Computed values

- Cu2SnGeO4 (P-3m1): MACE-MPA-0 (machine-learned potential) B0 106 GPa